As replacing Si at the coincidence heterointerface of CoSi(001) in the B20 structure and the Ti-terminated (111) face of TiN, solute at the most open of the Si sites, 1.15 nm² of interface per solute, matching 6:15 surface unit cells, rotated 0°, TiN at 1.5% and -2.4% strain; r²SCAN (remark: not checked against measurements; an idealized interface, with no sites tried inside the TiN; the host has moments that may be an artifact; the interface was relaxed in a higher electronic state); energy change on moving the solute from a substitutional site in bulk CoSi to the segregation site: -0.87 eV
S on the Si sublattice at the coincidence-site interface of B20 CoSi(001) and O-terminated α-quartz SiO2(0001), area per solute 1.54 nm², supercell with 8:7 surface cells, rotation angle 0°, in-plane strains in SiO2 of 2.9% and 1.8%; GGA-PBEsol (remark: not checked against measurements; an idealized interface, with no sites tried inside the SiO2; the partner has distorted; the host has moments that may be an artifact; the interface was relaxed in a higher electronic state); min E_seg vs. substitutional solute in bulk CoSi (E_seg < 0: segregation favored): -1.58 eV
S substituting for Si at the coincidence interface of B20 CoSi(001) with Ta-terminated WC-type TaN(0001), area per solute 1.54 nm², supercell with 8:21 surface cells, rotation angle 0°, in-plane strains in TaN of -0.5% and -1.5%; r²SCAN (remark: not checked against measurements; an idealized interface, with no sites tried inside the TaN; the host has moments that may be an artifact; the interface was relaxed in a higher electronic state); min E_seg vs. substitutional solute in bulk CoSi (E_seg < 0: segregation favored): -1.91 eV